Simulation summary

With GFN1-xTB (tight binding), we obtain for AgCu2I4 (C2, monoclinic) a volume of 33 Å³/atom.
With GGA-PBEsol, we obtain for the LaRuIrB2 (100) surface (I-4m2, tetragonal) (3.9 Å thick film) a surface energy of 2.2 J/m2.
Calculations on zinc-blende BeSe (F-43m) with SCAN yield a mean electron effective mass of 0.35 m_e.
Calculations on the TaPt2Ni (100) surface (Pmmn, orthorhombic) (8.8 Å thick film) with r2SCAN+rVV10 yield a density of states within about 0.2 eV of the Fermi level of 0.597 states/eV per atom.
Calculations on As substituting for Sb (9-fold site) in Pd2Sb (Cc) (1 in 12) with r2SCAN meta-GGA yield a substitution energy of 0.2 eV.
Calculations on Tl at the Ga position in BaSr2Ga2Al3 (P63/mmc, hexagonal) (on 1 of 8 sublattice sites) with GGA-PBEsol yield a substitution energy of 0.2 eV.
With HSE06 hybrid DFT, we obtain for ordered SrS0.25Te0.625Se0.125 (Immm, orthorhombic) a density of 4.490 g/cm³, a mean distance to the nearest neighbour of 3.201 Å, a lattice constant a of 9.182 Å, a lattice constant b of 9.191 Å, a lattice constant c of 12.99 Å and a mean distance from Se to its 6 nearest neighbours of 3.287 Å.
With r2SCAN+SOC, we obtain for the (110) surface of BaAu2InSn (P4/nmm) (9.8 Å film) a work function of 3.7 eV.